Calculated properties

When In3P2As (space group P-3m1) (uniaxial strain ∥ [0001]: +1%) is calculated with DFT (r2SCAN), the ρλ product along [001] is 12.89 10⁻¹⁶ Ω m², the energy relative to the unstrained structure is 0.676 meV per atom and the uniaxial stress (tension positive) is 0.891 GPa.
When Zn3HgMg2Te6 (space group P3m1) is calculated with DFT (r2SCAN), the formation energy from the elements is -0.65 eV/atom.
When Cu3ZnAl2 (space group P4/mmm) is calculated with DFT-LDA, the formation energy from the elements is -0.18 eV/atom.
When Ru3Zr2Hf (space group P4/mmm) is calculated with hybrid DFT (HSE06), the average DOS within approximately ±0.2 eV of the Fermi level is 0.173 states/eV per atom, the Voigt–Reuss–Hill shear modulus is 109.5 GPa, the aggregate Young's modulus Y (VRH) is 278.4 GPa, the c11 is 408.1 GPa, the c12 is 101.6 GPa and the c13 is 101.0 GPa.
When PbGeSn2S3Se (space group Pm) is calculated with WC (remark: doubtful: it includes the strain energy of another functional's geometry), the formation energy from the elements is -0.42 eV/atom.
When Sr2NF (space group R-3m) is calculated with DFT (PBEsol) (remark: doubtful), the hole eff. mass (directional harmonic avg.) is 2.702 m₀.
We ran hybrid DFT (HSE06) on TaZrSi (space group I4/mmm) (sheared by +3% between the [001] and [100] axes) and found that its calculated band gap is 0.00 eV.
We ran DFT (r2SCAN) on LaCaBa10 (space group I4/mmm) (+2% biaxial strain in (100), no Poisson relaxation) (remark: without LO-TO splitting) and found that its maximum zone-center phonon frequency (no LO-TO splitting) is 106 cm-1.
We ran DFT (PBEsol) on Ga2MgSe4 (space group P-42m) and found that its volume is 24.8 Å^3/atom.
When AlMnGe (space group I4mm) is calculated with PET-OMat-S (machine-learned potential) (remark: without LO-TO splitting), the maximum zone-center phonon frequency (no LO-TO splitting) is 390 cm-1.
When TaInO4 (space group Cmmm) (sheared by +3% between the [010] and [100] axes) is calculated with DFT (r2SCAN), the energy relative to the unstrained structure is 1.043 meV per atom and the shearing stress is 0.906 GPa.
When CdZn4S2Te3 (space group R3m) (+1.6% biaxial strain in the (10-10) plane) is calculated with MACE-MPA-0+D3(BJ) (machine-learned potential), the lowest ω_opt(Γ) (< 0 if imaginary) is 26.03 cm-1.